Calculated properties

- tetragonal SnGaZn2Pd4 (No. 123), neutral Ga_{Zn} center (14-fold site), supercell of 32 atoms: DFT-r2SCAN mean outward displacement of first-shell atoms from the defect site -0.006 Å, max. displacement of host atoms 0.058 Å
- monoclinic Al3V2 (No. 12), neutral Va_{Al} center (12-fold site), supercell of 30 atoms: DFT-r2SCAN mean outward displacement of first-shell atoms from the defect site -0.024 Å, max. displacement of host atoms 0.196 Å